uncovered (110) face of tungsten, surface W atom (bonded to 10 W, and to Cl and In of the adsorbate; 0.1 Å above the adsorbate-free surface's top heavy atom) beside reacted InCl3 (split into In (on W) and 3 × Cl (on W)), surface concentration Γ = 0.88 nm⁻² by RPBE ΔSCF on r2SCAN+rVV10 geometries (remark: its lab check passed, but had no case like this; other products may be lower) => W 4f7/2 BE (vs. EF, one-point calibration to experiment) 31.32 eV, W 4f7/2 relative binding energy (substrate line set to zero) -0.07 eV